Calculated properties

A sheet of tin(IV) selenide (parallel bilayer, Se-on-Se stacking) was studied in PBE+D3(BJ), where its lattice constant a equals 3.820 Å, its mean distance to the nearest neighbour equals 2.727 Å, its height between the outermost atoms equals 10.11 Å and its spacing of the two layers' centres equals 6.897 Å.